Compound & Method & Remark & Result \\
\hline
intergranular diffusion of Zr along the Σ5 (210)[001] symmetrical tilt boundary in fcc Al & RPBE & the same calculation in r2SCAN missed its lab check & ΔE_sub of Zr relative to the most stable Zr state there 0.00 eV; energy difference between the substitutional Zr–vacancy pair on Al sites and the most stable state of Zr there 0.39 eV; relative energy of the Zr interstitial or interstitialcy, referenced to the most stable Zr state there 0.16 eV \\
Zr grain-boundary diffusion in the Σ = 11 (113)[11̄0] symmetric tilt GB of FCC Rh & RPBE & the same calculation in r2SCAN missed its lab check & ΔE_sub of Zr relative to the most stable Zr state there 0.00 eV; energy difference between the substitutional Zr–vacancy pair on Rh sites and the most stable state of Zr there 0.77 eV \\